We ran r²SCAN+rVV10 with HSE06 band edges on a SrPd2(110) contact to CaZrO3(100) (remark: this method failed a lab check: a barrier's change between two metals on one substrate) and found that its barrier height Φ_Bn is 1.24 eV and its barrier height Φ_Bp is 4.40 eV.